DFT results

Task: estimate the DFT-r2SCAN result for Pb3Sc4Y3C2 (space group I4/mmm, No. 139).
Answer: density 6.79 g/cm³, energy above competing phases 10 meV/atom and states at Fermi level 0.42 per eV per atom

Task: estimate the r2SCAN+rVV10 result for Ni2SbTe2 (space group P-3m1, No. 164).
Answer: density 7.62 g/cm³, energy above competing phases 201 meV/atom, cohesive energy 3.61 eV/atom and states at Fermi level 0.68 per eV per atom

Q: What does DFT-r2SCAN give for AlNbTa6 (space group R-3m, No. 166)?
A: The density is 14.12 g/cm³, the energy above competing phases is 56 meV/atom, the cohesive energy is 7.29 eV/atom and the states at Fermi level is 0.98 per eV per atom.

Q: What does DFT-r2SCAN give for PtSrP (space group P6_3/mmc, No. 194)?
A: The spin polarisation of the current, negative for the minority spin is 0.0 %, the lowest plasma frequency of any direction is 1.24 eV, the highest plasma frequency of any direction is 6.15 eV, the resistivity times mean free path is 15.2 10⁻¹⁶ Ω m², the resistivity times mean free path, along the best axis is 10.5 10⁻¹⁶ Ω m² and the resistivity times mean free path, along the worst axis is 128.4 10⁻¹⁶ Ω m².